amorphous form of InGaZnO4, Ga atom (bonded to 4 O; 2.98 Å from the defect) at an O vacancy holding one H (charge +1; as H on metal; the missing O was bonded to 1 In and 2 Zn; nearest metals Zn at 2.0 Å, In at 2.1 Å, Zn at 2.3 Å, Ga at 2.8 Å and Ga at 3.0 Å); DFT (r2SCAN) (remark: such values missed their lab check; a learned potential made the glass); ⁷¹Ga quadrupole coupling constant (C_Q): 14.9 MHz; asymmetry ηQ of the quadrupole coupling tensor: 0.21